Simulation summary

r2SCAN+rVV10 run on Sr₄As (Pm3̄m, #221) finished: optical absorption per unit volume of a small spherical particle in water between 400 and 700 nm = 34 μm²/μm³, optical absorption per unit volume of a small spherical particle in water between 700 and 1350 nm = 14 μm²/μm³
DFT-r2SCAN run on AgSeF₆ (P312, #149) finished: optical absorption per unit volume of a small spherical particle in water between 400 and 700 nm = 3.7 μm²/μm³, optical absorption per unit volume of a small spherical particle in water between 700 and 1350 nm = 22 μm²/μm³
DFT-r2SCAN run on PdCo₂Ti₃ (P4/mmm, #123) finished: optical absorption per unit volume of a small spherical particle in water between 400 and 700 nm = 11 μm²/μm³, optical absorption per unit volume of a small spherical particle in water between 700 and 1350 nm = 6.7 μm²/μm³
DFT-r2SCAN run on ZrMg₁₄Ca (P4/mmm, #123) finished: optical absorption per unit volume of a small spherical particle in water between 400 and 700 nm = 11 μm²/μm³, optical absorption per unit volume of a small spherical particle in water between 700 and 1350 nm = 2.8 μm²/μm³
DFT-r2SCAN run on SnRh₆Ba₂As (R3̄, #148) finished: optical absorption per unit volume of a small spherical particle in water between 400 and 700 nm = 16 μm²/μm³, optical absorption per unit volume of a small spherical particle in water between 700 and 1350 nm = 4.2 μm²/μm³
DFT-r2SCAN run on ZnMg (Pnma, #62) finished: optical absorption per unit volume of a small spherical particle in water between 400 and 700 nm = 6.1 μm²/μm³, optical absorption per unit volume of a small spherical particle in water between 700 and 1350 nm = 2.7 μm²/μm³
DFT-r2SCAN run on NiHf₃C (Cmcm, #63) finished: optical absorption per unit volume of a small spherical particle in water between 400 and 700 nm = 20 μm²/μm³, optical absorption per unit volume of a small spherical particle in water between 700 and 1350 nm = 4.5 μm²/μm³
DFT-r2SCAN run on Au₉Pd₃Sr (C2/m, #12) finished: optical absorption per unit volume of a small spherical particle in water between 400 and 700 nm = 21 μm²/μm³, optical absorption per unit volume of a small spherical particle in water between 700 and 1350 nm = 5.5 μm²/μm³
DFT-r2SCAN run on InHo₂ (P6₃/mmc, #194) finished: optical absorption per unit volume of a small spherical particle in water between 400 and 700 nm = 19 μm²/μm³, optical absorption per unit volume of a small spherical particle in water between 700 and 1350 nm = 5.0 μm²/μm³
DFT-r2SCAN run on MoGeAs (C2/m, #12) finished: optical absorption per unit volume of a small spherical particle in water between 400 and 700 nm = 5.8 μm²/μm³, optical absorption per unit volume of a small spherical particle in water between 700 and 1350 nm = 3.0 μm²/μm³
DFT-r2SCAN run on LaPdSn4 (Cmcm) finished: optical absorption per unit volume of a small spherical particle in water between 400 and 700 nm = 14 μm²/μm³, optical absorption per unit volume of a small spherical particle in water between 700 and 1350 nm = 3.8 μm²/μm³
DFT-r2SCAN run on BaAg2 (I41/amd) finished: optical absorption per unit volume of a small spherical particle in water between 400 and 700 nm = 41 μm²/μm³, optical absorption per unit volume of a small spherical particle in water between 700 and 1350 nm = 6.0 μm²/μm³